First-principles data

At the rMS-RPBEl level, In2AlGaP2As2 (space group P1) (remark: doubtful: it includes the strain energy of another functional's geometry) shows a relative energy E_rel (reference: P2 ordering) of 5.533 meV per atom.
According to PBEsol, HfGe3O8 (space group P-1) (46% unlike-species pairs, P-1 ordering) has a relative energy E_rel (reference: P2 ordering) of 0.002 meV per atom.